compound, symmetry, system, theory, "phonon-limited TCR at 300 K (r2SCAN, including any SOC correction) [% per K]"
Sc2AsTe, #194, spin-orbit: if heavy, "Ziman's formula (on r2SCAN's electron-phonon coupling, with PBEsol's spin-orbit correction)", 0.375
Hf2BAs, #194, spin-orbit: if heavy, "Ziman's formula (on r2SCAN's electron-phonon coupling, with PBEsol's spin-orbit correction)", 0.413
W7Ti, #229, -, "Ziman's formula (on r2SCAN's electron-phonon coupling, with PBEsol's spin-orbit correction)", 0.375
Mg4Ta2WAu5, P4/mmm, spin-orbit: if heavy, "Ziman's formula (on r2SCAN's electron-phonon coupling, with PBEsol's spin-orbit correction)", 0.345
PtTe2, #164, -, "Ziman's formula (on r2SCAN's electron-phonon coupling, with PBEsol's spin-orbit correction)", 0.349
TiHfScN3, #44, spin-orbit: if heavy, "Ziman's formula (on r2SCAN's electron-phonon coupling, with PBEsol's spin-orbit correction)", 0.438
YThAs2, I41/amd, -, "Ziman's formula (on r2SCAN's electron-phonon coupling, with PBEsol's spin-orbit correction)", 0.358
Hf3C2N, #164, -, "Ziman's formula (on r2SCAN's electron-phonon coupling, with PBEsol's spin-orbit correction)", 0.469
Mo3Ta, #129, spin-orbit: if heavy, "Ziman's formula (on r2SCAN's electron-phonon coupling, with PBEsol's spin-orbit correction)", 0.379
Ta3As2Se, #189, spin-orbit: if heavy, "Ziman's formula (on r2SCAN's electron-phonon coupling, with PBEsol's spin-orbit correction)", 0.361
Lu4Sb3Se, #65, spin-orbit: if heavy, "Ziman's formula (on r2SCAN's electron-phonon coupling, with PBEsol's spin-orbit correction)", 0.348
Al2Hf, #227, spin-orbit: if heavy, "Ziman's formula (on r2SCAN's electron-phonon coupling, with PBEsol's spin-orbit correction)", 0.375
ZrPd2Pt, P4/mmm, spin-orbit: if heavy, "Ziman's formula (on r2SCAN's electron-phonon coupling, with PBEsol's spin-orbit correction)", 0.358
BeZnCu2Te4, #121, spin-orbit: if heavy, "Ziman's formula (on r2SCAN's electron-phonon coupling, with PBEsol's spin-orbit correction)", 0.357
Zn2Pt3Ba, #65, -, "Ziman's formula (on r2SCAN's electron-phonon coupling, with PBEsol's spin-orbit correction)", 0.342
HfZrAl6, P4/mmm, spin-orbit: if heavy, "Ziman's formula (on r2SCAN's electron-phonon coupling, with PBEsol's spin-orbit correction)", 0.395